{"compound": "Nb9AsO25", "space_group": "P4/n", "system": "+3% strain applied along the [110] axis", "method": "r²SCAN+rVV10", "hole effective mass (harmonic mean over directions) [m_0]": 3.336, "strain energy [meV/atom]": 7.903, "uniaxial stress (tension positive) [GPa]": 6.201}
{"compound": "SrIn2SnO6", "space_group": "R-3", "system": "+1% biaxial strain in the (0001) plane, other dimensions held", "method": "DFT-PBEsol", "remark": "doubtful", "hole effective mass (harmonic mean over directions) [m_0]": 2.448}
{"compound": "C14H8O2", "space_group": "P21/c", "system": "pressure: 1.5 GPa", "method": "MS1", "remark": "doubtful", "hole effective mass (harmonic mean over directions) [m_0]": 2.275}
{"compound": "sodium silver iodide (NaAgI6)", "space_group": "P-1", "system": "+1.5% biaxial strain in (001), no Poisson relaxation", "method": "GLLB-SC", "remark": "doubtful", "hole effective mass (harmonic mean over directions) [m_0]": 1.014}
{"compound": "lead magnesium selenide (Pb5MgSe6)", "space_group": "C2/m", "method": "DFT-r2SCAN", "remark": "doubtful", "hole effective mass (harmonic mean over directions) [m_0]": 0.332}
{"compound": "Ga8P7Sb", "space_group": "I-42m", "system": "(001) plane strained biaxially by -0.8%", "method": "DFT-r2SCAN", "hole effective mass (harmonic mean over directions) [m_0]": 0.219, "strain energy [meV/atom]": 1.279, "average in-plane stress (tensile positive) [GPa]": -1.132}
{"compound": "SrBiO3", "space_group": "P21/c", "method": "DFT-r2SCAN", "remark": "doubtful", "hole effective mass (harmonic mean over directions) [m_0]": 0.916}
{"compound": "tin zirconium oxide (SnZrO3)", "space_group": "P4mm", "system": "-0.5% strain applied along the [110] axis", "method": "DFT-r2SCAN", "hole effective mass (harmonic mean over directions) [m_0]": 0.540}
{"compound": "C4H3As3", "space_group": "Pc", "method": "DFT (LDA)", "hole effective mass (harmonic mean over directions) [m_0]": 3.676}
{"compound": "zirconium titanium oxide (ZrTiO4)", "space_group": "P-421m", "system": "under uniaxial strain of +2% in the [001] direction, other dimensions fixed", "method": "DFT (LDA)", "hole effective mass (harmonic mean over directions) [m_0]": 2.136}
{"compound": "indium scandium oxide (In3ScO6)", "space_group": "R-3", "method": "LAK", "hole effective mass (harmonic mean over directions) [m_0]": 2.215}
{"compound": "Sc4Se3Te3", "space_group": "R-3m", "system": "+0.75% biaxial strain in the (0001) plane", "method": "r²SCAN+D3(BJ)", "hole effective mass (harmonic mean over directions) [m_0]": 0.340, "strain energy [meV/atom]": 0.898, "average in-plane stress (tensile positive) [GPa]": 0.787}